{"compound": "monoclinic HfO2", "system": "diffusion of interstitial Na, q=+1", "method": "HSE06", "remark": "this method missed its lab check", "migration energy within the (-1 0 2) plane [eV]": 2.69}
{"compound": "orthorhombic BiSbS3", "space_group": "Pnma", "system": "Bi vacancy migration, ion charge: 3, path: the easiest", "method": "r²SCAN+rVV10 on a learned potential's paths", "migration barrier Em [eV]": 1.39}
{"compound": "fcc Pt", "system": "diffusion of the Si_Pt-V_Pt complex", "method": "r²SCAN", "remark": "The final single points moved r2SCAN's barrier by -0.10 eV, so it depends on the k-points, or on which electronic state a run finds", "migration barrier in all three dimensions [eV]": 0.33, "Qd [eV]": 0.69, "energy required to form a vacancy [eV]": 0.58, "solute-vacancy binding energy (positive when binding is favorable) [eV]": 0.22}
{"compound": "zinc blende GaSb", "system": "diffusion of interstitial Ni, q=0", "method": "HSE06", "migration energy for three-dimensional diffusion [eV]": 0.45}
{"compound": "TiO2", "system": "P migration by the interstitial mechanism, rutile, charge +5", "method": "RPA+ on HSE06's orbitals", "remark": "In r2SCAN a form with the displaced host atom further from the guest, or the host further rearranged, lies up to 0.5 eV below the lowest compact form; this method missed its lab check", "migration energy along the [0 0 1] direction [eV]": 0.64}
{"compound": "MgO", "system": "H migration by the interstitial mechanism, rock-salt, charge -1", "method": "RPA+ on HSE06's orbitals", "remark": "this method missed its lab check", "migration energy for three-dimensional diffusion [eV]": 0.89}
{"compound": "zinc blende ZnSe", "system": "diffusion of interstitial N, q=+1, unpaired electrons: 2", "method": "r²SCAN", "remark": "If the spin changes on the way, to 0 unpaired electrons, the barrier in r2SCAN could be as low as 0.99 eV; If the spin changes on the way, to 0 unpaired electrons, the barrier in HSE06 could be as low as 1.06 eV; In r2SCAN, in the smaller cell, this record's own spin lies at only 0.99 eV at the highest saddle of the path with 0 unpaired electrons; this method missed its lab check", "migration energy for three-dimensional diffusion [eV]": 1.31}
{"compound": "zinc blende AlAs", "system": "diffusion of the Zn_Al-V_Al complex, q=-4", "method": "HSE06", "remark": "The guest and the vacancy have formal charges of one sign, so they may repel, and be kept together only by the definition; this method missed its lab check", "migration energy for three-dimensional diffusion [eV]": 1.76}